Computed values

Q: What does the mean of r²SCAN and BEEF-vdW give for oxygen on Be(0001) at -1.5% strain (remark: the structure didn't stay intact)?
A: The E<sub>ads</sub>(O) at 1/4 ML is -3.83 eV, the differential O adsorption energy from 1/4 to 1/2 ML is -3.45 eV, the incremental adsorption energy of O from 1/2 to 1 ML coverage is -0.792 eV, the ΔWF at 1/4 ML coverage is 0.36 eV and the energy to exchange the top two layers with adsorbed oxygen is 0.00 eV per atom.

Q: What does r2SCAN give for Ga_Si at the a-Ti<sub>0.50</sub>(Si,Ge)0.50/Si<sub>0.5</sub>Ge<sub>0.5</sub> contact (sample 1, plane 4, site 1, neighbours: 2 Ge, 2 Si)?
A: The dopant-induced volume change is 1.81 Å³, the post-dopant-removal residual energy is 0.00097 eV and the magnitude of the volume change remaining once the dopant is removed is 0.15 Å³.

Task: estimate the a tunnelling model on r²SCAN (VASP, relaxed, spin orbit: False) result for silicon contacted by amorphous Ti<sub>0.50</sub>Si<sub>0.50</sub> (sample 11) with In in place of Si at site 2 of plane 3 (4 neighboring Si atoms).
Answer: log₁₀(ρ<sub>c</sub> in Ω·cm²) -9.11

Q: What does r²SCAN (VASP, relaxed) give for B_Si in the film at the a-Ti<sub>0.50</sub>Si<sub>0.50</sub>/Si interface (sample 1, site 4, neighbors: 7 Ti, 2 Si)?
A: The segregation energy E<sub>seg</sub> from the bulk is -1.08 eV, the electron barrier height shift is -0.116 eV and the dopant-induced volume change is -12.7 Å³.

Task: estimate the a tunnelling model on HSE06+SOC result for Si-site Sb at the junction of amorphous Ti<sub>0.50</sub>Si<sub>0.50</sub> with Si (sample no. 14, layer 2, site no. 4, local environment: 3 Ti, 3 Si).
Answer: log₁₀(ρ<sub>c</sub> in Ω·cm²) -9.24

Task: estimate the PET-MAD (a learned potential) result for bismuth migrating along the Si(0)-Si(III)-O linkage at the +6.0% strained interface between (001) silicon and SiO<sub>2</sub> (model B, entry 5, 2.34 Å Si-Si bond, 137° Si-O-Si angle).
Answer: formation energy (reference: atom in c-Si) -0.188 eV and migration barrier 0.909 eV

Q: What does PET-MAD (a learned potential) give for the Rh Σ5(210) grain boundary with B at interstitial site 1?
A: The segregation energy normalized by the number of defects is -1.11 eV and the excess volume V<sub>ex</sub> is 0.549 Å.

Q: What does OrbMol (a learned potential, on PBE0 structures) give for the insertion of Al(OH) into the H<sub>3</sub>Sn–F bond?
A: The activation barrier for insertion is -26.75 kJ/mol and the Δ<sub>r</sub>E is -154.55 kJ/mol.